When Mo0.5W0.5Se2 on PtS2 is calculated with r2SCAN+rVV10, the interface binding energy is 16.2 meV/Å², the interfacial distance is 3.46 Å and the interlayer dipole step is -0.103 eV. When a ZnF2(101)/hexagonal MoS2(0001) junction is calculated with r2SCAN+rVV10 with HSE06 band edges, the valence band discontinuity ΔEv (positive if higher in ZnF2) is -3.69 eV and the conduction band discontinuity ΔEc (positive if higher in ZnF2) is 1.02 eV. We ran r2SCAN+rVV10 with HSE06 band edges on a LiOH(001)/NaH(100) junction, fit 2 and found that its valence band discontinuity ΔEv (positive if higher in LiOH) is -2.11 eV and its conduction band discontinuity ΔEc (positive if higher in LiOH) is -0.814 eV. We ran r2SCAN meta-GGA on an ErCo2B2(1 0 3) slab [I4/mmm] (no spin) and found that its surface energy is 2.28 J/m2. We ran r2SCAN+rVV10 with HSE06 band edges on P42/mnm RuO2(100) on C2/m Ga2O3(100) (remark: this method failed a lab check: a barrier's change between two metals on one substrate) and found that its electron injection barrier is 1.54 eV and its hole injection barrier is 2.63 eV. We ran HSE06 + SOC on In0.5Ga0.5As/In0.1875Al0.8125As0.75Sb0.25 on InP(001) and found that its conduction band discontinuity ΔEc (positive if higher in In0.1875Al0.8125As0.75Sb0.25) is 0.864 eV, its valence band discontinuity ΔEv (positive if higher in In0.5Ga0.5As) is 0.116 eV, its calculated band gap of In0.5Ga0.5As is 0.652 eV and its calculated band gap of In0.1875Al0.8125As0.75Sb0.25 is 1.63 eV. When YBiHf2O8 [P1] is calculated with r2SCAN meta-GGA, the bulk elastic modulus is 172 GPa. We ran r2SCAN meta-GGA on YRu2Si2 [I4/mmm] and found that its exothermicity of the reaction with Mg(s) is 0.00 eV per Mg atom and its relative mass increase Δm/m0 for the first Mg uptake step is 0.0 %. When tetragonal GeO2(110) on top of MnO2(110), fit 2 is calculated with r2SCAN+rVV10, the interface separation energy is 2.96 J/m2, the shortest film–substrate distance is 1.90 Å and the dipole potential step across the interface is 0.531 eV. When W6RuC7 [P63/mmc] is calculated with r2SCAN meta-GGA, the net magnetic moment μ is 0.01 μB per atom. We ran DFT (PBEsol) on Zr2Ta2NbAl15 [P4/mmm] and found that its bulk elastic modulus is 123 GPa. We ran r2SCAN meta-GGA on the (110) surface of Gd3MgO [Pm-3m] and found that its work function is 3.07 eV.